{"compound": "tetragonal Ti4Al5", "space_group": "I4/mmm, #139", "system": "(1 1 0)-oriented surface, 18.3 Å thick film", "method": "HISS", "electron work function [eV]": 4.43}
{"compound": "hexagonal LaCuGa", "space_group": "P-62m, #189", "system": "(10-10)-oriented surface, 18.2 Å thick film", "method": "optB86b-vdW", "electron work function [eV]": 3.00}
{"compound": "tetragonal Ag2Al", "space_group": "P4/nmm, #129", "system": "(1 0 0)-oriented surface, 5.7 Å thick film", "method": "HSE06", "electron work function [eV]": 4.38}
{"compound": "rhombohedral LaFeSi2", "space_group": "R-3m, #166", "system": "(11-20)-oriented surface, 3.9 Å thick film", "method": "PBEsol", "electron work function [eV]": 3.72}
{"compound": "tetragonal Ti6RhCu", "space_group": "I4/mmm, #139", "system": "(1 0 0)-oriented surface, 10.6 Å thick film", "method": "HSE06", "electron work function [eV]": 4.06}
{"compound": "Hf3TiBi2P2", "space_group": "P3m1", "system": "(11-20) surface, 3.8 Å film", "method": "GAM", "electron work function [eV]": 4.14}
{"compound": "In2GaN3", "space_group": "P-3m1", "system": "(10-10) surface, 11.1 Å film", "method": "PBEsol", "electron work function [eV]": 5.08}
{"compound": "tetragonal ZrNbO4", "space_group": "I4_1md, #109", "system": "(1 1 0)-oriented surface, 7.2 Å thick film", "method": "PBEsol", "electron work function [eV]": 4.18}
{"compound": "orthorhombic IrCuAl2", "space_group": "Cmme, #67", "system": "(1 1 0)-oriented surface, 4.3 Å thick film", "method": "rev-vdW-DF2", "electron work function [eV]": 4.97}
{"compound": "TaAl6", "system": "(101)-cut slab, ~8 Å thick ({771} of the parent cubic lattice)", "method": "HSEsol", "electron work function [eV]": 4.03}
{"compound": "tetragonal Fe3Co2Ni3", "space_group": "P4mm, #99", "system": "(1 1 0)-oriented surface, 5.2 Å thick film", "method": "HSE06", "electron work function [eV]": 4.31}
{"compound": "orthorhombic Hf6Fe5Ni", "space_group": "Immm, #71", "system": "(0 0 1)-oriented surface, 13.2 Å thick film", "method": "HISS", "electron work function [eV]": 4.28}
{"compound": "triclinic Sn2HgBi2", "space_group": "P-1, #2", "system": "(1 0 0)-oriented surface, 17.6 Å thick film", "method": "SCAN+rVV10", "electron work function [eV]": 4.32}
{"compound": "Hf2NbGa", "system": "(110)-cut slab, approx. thickness 7 Å, Zn instead of the outermost Ga", "method": "v2-sregTM", "electron work function [eV]": 4.41}
{"compound": "tetragonal RuRh2Pd", "space_group": "P4/mmm, #123", "system": "(1 1 0)-oriented surface, 3.8 Å thick film", "method": "PBEsol", "electron work function [eV]": 5.22}
{"compound": "tetragonal TaIr4Al5", "space_group": "P4/mmm, #123", "system": "(1 0 1)-oriented surface, 8.7 Å thick film", "method": "PBEsol", "electron work function [eV]": 4.32}
{"compound": "Ti2BN", "space_group": "Cmcm", "system": "(001) surface, 6.0 Å film", "method": "PBEsol", "electron work function [eV]": 3.47}
{"compound": "LaZnAl", "space_group": "Pnma", "system": "(100) surface, 11.5 Å film", "method": "r2SCAN+SOC", "electron work function [eV]": 4.11}
{"compound": "tetragonal Zr4CoAg", "space_group": "P4/mcc, #124", "system": "(1 0 1)-oriented surface, 4.1 Å thick film", "method": "r2SCAN+rVV10", "electron work function [eV]": 3.63}
{"compound": "Ba2AuCu", "space_group": "Amm2", "system": "(010) surface, 11.3 Å film", "method": "SCAN+rVV10", "electron work function [eV]": 2.88}
{"compound": "tetragonal Mg2Sc3Cu", "space_group": "P4/mmm, #123", "system": "(1 1 0)-oriented surface, 6.9 Å thick film", "method": "r2SCAN", "electron work function [eV]": 3.38}
{"compound": "tetragonal Au2Cu", "space_group": "I4/mmm, #139", "system": "(0 0 1)-oriented surface, 22.9 Å thick film", "method": "HSE06", "remark": "doubtful: the k-mesh, or the interpolation on it, may be too coarse", "electron work function [eV]": 4.90}
{"compound": "cubic ScAuZnAl", "space_group": "F-43m, #216", "system": "(1 1 0)-oriented surface, 4.5 Å thick film", "method": "PBEsol", "electron work function [eV]": 4.18}
{"compound": "L12 Fe3Ge", "system": "(1 1 1)-oriented surface, 6.2 Å thick film", "method": "PBEsol", "electron work function [eV]": 4.86}
{"compound": "tetragonal Hf2IrSi2", "space_group": "P4/mbm, #127", "system": "(1 0 0)-oriented surface, 6.2 Å thick film", "method": "LDA", "electron work function [eV]": 4.35}
{"compound": "ZrTe (zirconium monotelluride)", "system": "2D form", "method": "LDA", "electron work function [eV]": 3.98}
{"compound": "tetragonal YPt2Cu", "space_group": "I4/mmm, #139", "system": "(1 0 0)-oriented surface, 4.1 Å thick film", "method": "HSE06", "electron work function [eV]": 3.69}
{"compound": "orthorhombic Au2Sn2Sb", "space_group": "Cmc2_1, #36", "system": "(0 1 0)-oriented surface, 12.6 Å thick film", "method": "HSE06", "electron work function [eV]": 4.40}
{"compound": "tetragonal VMn5Ga4", "space_group": "P4/mmm, #123", "system": "(1 1 0)-oriented surface, 6.0 Å thick film", "method": "r2SCAN", "remark": "doubtful", "electron work function [eV]": 4.68}
{"compound": "hexagonal HfNi3Ge2", "space_group": "P6_3/mmc, #194", "system": "(10-10)-oriented surface, 7.0 Å thick film", "method": "PBEsol", "electron work function [eV]": 4.70}
{"compound": "tetragonal Mg2Au2Ag", "space_group": "P4/mbm, #127", "system": "(1 0 0)-oriented surface, 11.2 Å thick film", "method": "PBEsol+D3(BJ)", "electron work function [eV]": 4.03}
{"compound": "rhombohedral LaNiCuGa", "space_group": "R3m, #160", "system": "(11-20)-oriented surface, 6.3 Å thick film", "method": "MS-B86bl", "electron work function [eV]": 3.29}